First-principles data

ScNi2In (Fm-3m, cubic) (pair: In Sc) was studied in a learned potential, in random cells that it relaxed and DFT didn't, where its ordering energy by a learned potential, in cells that it relaxed and DFT didn't equals 98 meV per atom.
Cu2CdSnTe2Se2 (C2, monoclinic) (pair: Se Te) was studied in a learned potential, in random cells that it relaxed and DFT didn't, where its ordering energy by a learned potential, in cells that it relaxed and DFT didn't equals 5 meV per atom.
ordered Mg0.5Zn0.5S (Pna21, orthorhombic) (pair: Mg Zn) was studied in a learned potential, in random cells that it relaxed and DFT didn't, where its ordering energy by a learned potential, in cells that it relaxed and DFT didn't equals 0.0 meV per atom.
Within a learned potential, in random cells that it relaxed and DFT didn't, Fe7Ni2 (P-3m1) is found to have an ordering energy by a learned potential, in cells that it relaxed and DFT didn't of -10 meV per atom.
ordered Ga0.875Al0.125P (F-43m, cubic) (pair: Al Ga) was studied in a learned potential, in random cells that it relaxed and DFT didn't, where its ordering energy by a learned potential, in cells that it relaxed and DFT didn't equals 0.0 meV per atom.
Hf3NbAl2C2 (P3m1) (pair: Hf Nb) was studied in a learned potential, in random cells that it relaxed and DFT didn't, where its ordering energy by a learned potential, in cells that it relaxed and DFT didn't equals -6 meV per atom.
Cu2MgSnTe4 (I-42m, tetragonal) (pair: Cu Mg) was studied in a learned potential, in random cells that it relaxed and DFT didn't, where its ordering energy by a learned potential, in cells that it relaxed and DFT didn't equals 14 meV per atom.
Li3ZnAl2 (I41/amd, tetragonal) (pair: Al Zn) was studied in a learned potential, in random cells that it relaxed and DFT didn't, where its ordering energy by a learned potential, in cells that it relaxed and DFT didn't equals 6 meV per atom.
Within a learned potential, in random cells that it relaxed and DFT didn't, NaZnAl (Imma, orthorhombic) (pair: Al Zn) is found to have an ordering energy by a learned potential, in cells that it relaxed and DFT didn't of 1 meV per atom.
YPdPt4Al2 (I4/mmm, tetragonal) (pair: Pd Pt) was studied in a learned potential, in random cells that it relaxed and DFT didn't, where its ordering energy by a learned potential, in cells that it relaxed and DFT didn't equals 16 meV per atom.